Calculated properties

Hf3CN (space group R-3), (10-14) facet / r2SCAN / surface energy: 2.33 J/m²
YI2 (space group I4/mmm), (105) facet / r2SCAN+rVV10 / work function: 3.57 eV